perovskite calcium metaplumbate by r²SCAN → average volume per atom 13.7 Å3/atom
aluminum nitride Al<sub>7</sub>N<sub>5</sub> in P3m1, No. 156 by r²SCAN → E<sub>form</sub> -1.24 eV per atom
intermetallic Y<sub>2</sub>MgSn<sub>2</sub> in P4/mbm, No. 127 by r²SCAN → average volume per atom 26.4 Å3/atom
lanthanum silver silicide LaAgSi in P-62m, No. 189 by r²SCAN → crystal density 6.63 g cm⁻³, E<sub>compound</sub> − E<sub>competing</sub> phases 59 meV per atom, cohesive energy 4.39 eV per atom, D(E<sub>F</sub>) 0.11 per eV per atom